## 4H-SiC(0001):H, one H per outermost Si atom, recoil ejection of C from the surface, C atom 2.10 Å below the topmost atom, with 4 C-Si bonds to the surface, 19.71 eV recoil along the outward surface normal, 0.98 nm² cell, 0 K, single trajectory
r²SCAN molecular dynamics results
kinetic energy of the C along the normal (at 33.01 fs): 1.77 eV
kinetic energy of the C along the normal (at 43.8 fs): 1.29 eV
kinetic energy of the C along the normal (at 55.57 fs): 0.85 eV
kinetic energy of the C along the normal (at 69.99 fs): 0.66 eV